| Compound | Space group | Theory | Occupation n_5p per Te atom | VBM-referenced center of mass of the occupied Te 5p partial DOS [eV] |
|---|---|---|---|---|
| HgCdTe<sub>2</sub> | I-42d, #122 | r2SCAN+rVV10 | 5.0 | -2.22 |